Compound	Symmetry	Case	Theory	Bulk modulus B [GPa]
AuPt5	C2/m	at 16 GPa	MACE-MPA-0 (machine-learned potential)	306